{"compound": "Rh", "space_group": "Fm-3m", "system": "solute Ni on the (111) surface, unreconstructed, with the B step (close-packed, with a triangular microfacet), on the vicinal (332) surface with terraces 12.3 Å wide, one Ni per 8.0 Å of step, with Ni in place of a top-layer Rh atom at the step's foot", "method": "PBEsol", "local magnetic moment on Ni [μB]": 0.0}
{"compound": "Ti2N", "space_group": "P42/mnm", "system": "Ni migration by the vacancy mechanism, on Ti's site, paired with a vacancy of Ti", "method": "r2SCAN", "Ni magnetic moment in the lowest-energy configuration [μB]": 0.0, "defect relaxation volume in the ground state [Å^3]": -6.9, "shortest Ni-N distance in the lowest-energy state [Å]": 1.99}